Simulation summary

r2SCAN+rVV10 gives the reaction [C4H9S]* + Zr(NMe2)4 → NMe2* + [C4H9S]Zr(NMe2)3 (Zr(NMe2)4 = tetrakis(dimethylamido)zirconium) at a full inhibitor layer of butanethiol (bound by BuSH → C4H9S* + ½ H2; 5.6 per nm²) on bare TiN(100) (1.78 nm² cell) (remark: not checked against measurements; from a constrained structure, not a true saddle; the reference layer relaxed to a lower form) a transition-state energy (relative to the separated reactants) of 5.62 eV and an activation barrier (from the adsorbed state) of 6.18 eV.

rev-vdW-DF2//r2SCAN+rVV10 gives the reaction MoCl5 → MoCl4* + Cl* at a full inhibitor layer of bis(dimethylamino)dimethylsilane (bound by SiMe2(NMe2)2 + H* → SiC4H12N* + C2H7N; 2.0 per nm²), less one molecule per cell, on a-TiO2 (4.1 OH/nm²) (simulation cell cross-section 1.46 nm²) (remark: not checked against measurements; from a constrained structure, not a true saddle; one patch of a glass that a learned potential made) a transition-state energy (relative to the separated reactants) of -0.95 eV, an activation barrier (from the adsorbed state) of 0.32 eV and a shift of the transition-state energy by the inhibitor (inhibited less uninhibited surface, each at its best site) of 0.16 eV.

rev-vdW-DF2//r2SCAN+rVV10 gives the reaction [C5H9O2]* + Ru(tmm)(CO)3 → [C5H9O2]Ru(tmm)(CO)2* + CO (Ru(tmm)(CO)3 = tricarbonyl(trimethylenemethane)ruthenium) at a full inhibitor layer of pivalic acid (bound by tBuCOOH + NH2* → C5H9O2* + NH3; 3.4 per nm²), less one molecule per cell, on non-crystalline Si3N4 with 4.3 surface NH2 and 4.3 surface NH per square nanometer (simulation cell cross-section 1.16 nm²) (remark: not checked against measurements; its edge-sharing tetrahedra may be unusually reactive; one patch of a glass that a learned potential made; the slab has a lower form) a transition-state energy (relative to the separated reactants) of 1.28 eV, an activation barrier (from the adsorbed state) of 1.92 eV, a reaction energy (from the separated reactants to the adsorbed products) of 1.01 eV and a reaction energy (from the separated reactants to the separated products) of 1.03 eV.

optB88-vdW//r2SCAN+rVV10 predicts that the reaction HfCp(NMe2)3 → Hf(C5H5)(NMe2)2* + NMe2* (HfCp(NMe2)3 = (cyclopentadienyl)tris(dimethylamido)hafnium) at a full inhibitor layer of N,N-dimethylaniline (bound by PhNMe2 → C8H10N* + ½ H2; 1.9 per nm²) on bare Ru(0001) (1.57 nm² cell) (remark: not checked against measurements; from a constrained structure, not a true saddle; the inhibitors move aside, over an unknown barrier) has a transition-state energy (relative to the separated reactants) of 2.28 eV, an activation barrier (from the adsorbed state) of 3.23 eV and a shift of the transition-state energy by the inhibitor (inhibited less uninhibited surface, each at its best site) of 3.99 eV.

optB88-vdW//r2SCAN+rVV10 predicts that the reaction O-H* + HfCp(NMe2)3 → O-Hf(C5H5)(NMe2)2* + HNMe2 (HfCp(NMe2)3 = (cyclopentadienyl)tris(dimethylamido)hafnium) at a full inhibitor layer of acetylacetone (enol) (bound by Hacac + OH* → C5H7O2* + H2O; 3.3 per nm²) on a-HfO2 (6.7 OH/nm²) (simulation cell cross-section 1.19 nm²) (remark: not checked against measurements; a higher saddle may lie on the way; a surface atom is drawn up, over an unknown barrier; an unconfirmed saddle; one patch of a glass that a learned potential made) has a transition-state energy (relative to the separated reactants) of 1.16 eV, an activation barrier (from the adsorbed state) of 2.15 eV and a shift of the transition-state energy by the inhibitor (inhibited less uninhibited surface, each at its best site) of 2.90 eV.

ωB97M-V//r2SCAN+rVV10 gives the reaction O-H* + BuCCH → O-(BuCCH·H)* (BuCCH = 1-hexyne) on a-Al2O3 (7.2 OH/nm²) (simulation cell cross-section 1.11 nm²) (remark: r2SCAN+rVV10 missed its lab check on barriers; one patch of a glass that a learned potential made; other bonds change too; the slab has a lower form) a transition-state energy (relative to the separated reactants) of 0.78 eV.

HSE06-D3(BJ)//r2SCAN+rVV10 predicts that the reaction Ru(tmm)(CO)3 → Ru(tmm)(CO)2* + CO (Ru(tmm)(CO)3 = tricarbonyl(trimethylenemethane)ruthenium) at a full inhibitor layer of trimethoxy(propyl)silane (bound by Si(nPr)(OMe)3 + H* → SiC5H13O2* + CH4O; 2.8 per nm²) on a-SiO2 (4.1 OH/nm²) (simulation cell cross-section 1.45 nm²) (remark: not checked against measurements; a structure isn't fully relaxed; from a constrained structure, not a true saddle; one patch of a glass that a learned potential made; the slab has a lower form) has a transition-state energy (relative to the separated reactants) of 6.36 eV, an activation barrier (from the adsorbed state) of 6.82 eV and a shift of the transition-state energy by the inhibitor (inhibited less uninhibited surface, each at its best site) of 5.42 eV.

rev-vdW-DF2//r2SCAN+rVV10 predicts that the reaction MoCp2H2 → C10H11Mo* + H* (by C-H scission; MoCp2H2 = bis(cyclopentadienyl)dihydridomolybdenum) at a full inhibitor layer of acetylacetone (enol) (bound by Hacac → C5H7O2* + ½ H2; 3.3 per nm²) on bare Mo(110) (1.54 nm² cell) (remark: not checked against measurements; a higher saddle may lie on the way) has a transition-state energy (relative to the separated reactants) of 3.31 eV, an activation barrier (from the adsorbed state) of 3.84 eV and a shift of the transition-state energy by the inhibitor (inhibited less uninhibited surface, each at its best site) of 6.07 eV.